Simulation summary

## thermal Mo ALD on Mo(110) using sequential pulses of CpMo(CO)2(NO), O3 and H2, doses: 10 Pa for 2 s then 100 Pa for 10 s then 100 Pa for 10 s, with 5 s purges
a mean-field microkinetic model on RPBE//rev-vdW-DF2 (worse than guessing on published processes) results
remark: this model missed its lab check; the model has no sink for the precursor's carbon, so any that stays limits growth; saturation is unsure, as dense layers rebuild the surface; self-limited growth; the cycles swing, perhaps falsely, and their mean is taken
net Mo deposition per ALD cycle at 300 °C: 0.26 atoms/nm²